Simulation summary

crystal; case; method; remark; result
atomic P adsorbed on Al/Co-terminated CoAl(110); -; rev-vdW-DF2; this method missed its lab check; formation energy w.r.t. PH₃(g) + H₂(g) -1.59 eV
polar orthorhombic HfO₂ (space group 29) with cation-site Pr at 6.25% and compensating O vacancies on 1.56% of the O sublattice; fully relaxed, single Hf₃₀Pr₂O₆₃ SQS; r²SCAN+rVV10; -; "density 10.230 g/cm³; effective phonon frequency of the polar modes 299 cm^-1"